Calculated properties

## ScZr4N5 [I4/m]
r2SCAN meta-GGA results
elongation of the equilibrium shape: 1
flatness of the equilibrium shape: 1
mean surface energy of the equilibrium shape: 1.58 J/m²
formation energy of a 5 nm particle: -1.838 eV per atom
sphericity of the equilibrium shape: 0.81

## kutnohorite CaMn(CO₃)₂
r2SCAN meta-GGA results
elongation of the equilibrium shape: 1
flatness of the equilibrium shape: 1.325
share of the equilibrium shape on its main form of face: 80 %
mean surface energy of the equilibrium shape: 0.53 J/m²
formation energy of a 5 nm particle: -2.036 eV per atom
sphericity of the equilibrium shape: 0.86

## cubic Cd3 S4 Zn1 [P4̄3m]
r2SCAN+rVV10 results
elongation of the equilibrium shape: 1
flatness of the equilibrium shape: 1
share of the equilibrium shape on its main form of face: 98.1 %
mean surface energy of the equilibrium shape: 0.61 J/m²
formation energy of a 5 nm particle: -0.709 eV per atom
sphericity of the equilibrium shape: 0.91

## rhombohedral O12 Pu6 Ta1 [R3̄]
r2SCAN meta-GGA results
elongation of the equilibrium shape: 1
flatness of the equilibrium shape: 1.06
share of the equilibrium shape on its main form of face: 68 %
mean surface energy of the equilibrium shape: 0.853 J/m²
formation energy of a 5 nm particle: -3.370 eV per atom
sphericity of the equilibrium shape: 0.86

## cubic B1 Sc3 Tl1 [Pm3̄m]
r2SCAN+rVV10 results
elongation of the equilibrium shape: 1
flatness of the equilibrium shape: 1
share of the equilibrium shape on its main form of face: 65 %
mean surface energy of the equilibrium shape: 1.508 J/m²
formation energy of a 5 nm particle: -0.197 eV per atom
sphericity of the equilibrium shape: 0.91

## trigonal Ba1 Ca2 O3 [P3̄m1]
r2SCAN meta-GGA results
elongation of the equilibrium shape: 1.024
flatness of the equilibrium shape: 1
share of the equilibrium shape on its main form of face: 97 %
mean surface energy of the equilibrium shape: 0.50 J/m²
formation energy of a 5 nm particle: -2.913 eV per atom
sphericity of the equilibrium shape: 0.82

## tetragonal Fe4 Ni5 [I4/mmm]
r2SCAN meta-GGA results
elongation of the equilibrium shape: 1.002
flatness of the equilibrium shape: 1
share of the equilibrium shape on its main form of face: 51 %
mean surface energy of the equilibrium shape: 2.33 J/m²
formation energy of a 5 nm particle: 0.125 eV per atom
sphericity of the equilibrium shape: 0.95

## Li3IrO4 [Cmmm]
r2SCAN meta-GGA results
elongation of the equilibrium shape: 1.01
flatness of the equilibrium shape: 1.26
share of the equilibrium shape on its main form of face: 34 %
mean surface energy of the equilibrium shape: 1.04 J/m²
formation energy of a 5 nm particle: -1.572 eV per atom
sphericity of the equilibrium shape: 0.91

## tetragonal Au1 La1 O1 [P4/nmm]
r2SCAN+rVV10 results
elongation of the equilibrium shape: 1
flatness of the equilibrium shape: 1.27
share of the equilibrium shape on its main form of face: 43 %
mean surface energy of the equilibrium shape: 0.91 J/m²
formation energy of a 5 nm particle: -2.256 eV per atom
sphericity of the equilibrium shape: 0.93

## TlSb [C2/m]
r2SCAN+rVV10 results
elongation of the equilibrium shape: 1.11
flatness of the equilibrium shape: 1.36
share of the equilibrium shape on its main form of face: 25 %
mean surface energy of the equilibrium shape: 0.376 J/m²
formation energy of a 5 nm particle: 0.104 eV per atom
sphericity of the equilibrium shape: 0.92

## tetragonal Cd1 Hg4 Se5 [I4̄m2]
r2SCAN+rVV10 results
elongation of the equilibrium shape: 1
flatness of the equilibrium shape: 1.32
share of the equilibrium shape on its main form of face: 32 %
mean surface energy of the equilibrium shape: 0.323 J/m²
formation energy of a 5 nm particle: -0.250 eV per atom
sphericity of the equilibrium shape: 0.91

## orthorhombic Al1 B3 Sc1 [Cmcm]
r2SCAN meta-GGA results
elongation of the equilibrium shape: 1
flatness of the equilibrium shape: 1.1
share of the equilibrium shape on its main form of face: 53 %
mean surface energy of the equilibrium shape: 2.175 J/m²
formation energy of a 5 nm particle: -0.421 eV per atom
sphericity of the equilibrium shape: 0.93

## Sc2CrF9 [P-3m1]
r2SCAN meta-GGA results
elongation of the equilibrium shape: 1.05
flatness of the equilibrium shape: 1
share of the equilibrium shape on its main form of face: 62 %
mean surface energy of the equilibrium shape: 0.801 J/m²
formation energy of a 5 nm particle: -3.767 eV per atom
sphericity of the equilibrium shape: 0.91

## WC-type TaN
r2SCAN meta-GGA results
elongation of the equilibrium shape: 1.07
flatness of the equilibrium shape: 1
share of the equilibrium shape on its main form of face: 20 %
mean surface energy of the equilibrium shape: 3.285 J/m²
formation energy of a 5 nm particle: -1.065 eV per atom
sphericity of the equilibrium shape: 0.98

## Be2SnSiP4 [I-4]
r2SCAN meta-GGA results
elongation of the equilibrium shape: 1.06
flatness of the equilibrium shape: 1
mean surface energy of the equilibrium shape: 1.12 J/m²
formation energy of a 5 nm particle: -0.195 eV per atom
sphericity of the equilibrium shape: 0.95

## orthorhombic Ga5 Pd2 Sc5 [Immm]
r2SCAN meta-GGA results
elongation of the equilibrium shape: 1.16
flatness of the equilibrium shape: 1.01
share of the equilibrium shape on its main form of face: 20 %
mean surface energy of the equilibrium shape: 1.373 J/m²
formation energy of a 5 nm particle: -0.552 eV per atom
sphericity of the equilibrium shape: 0.96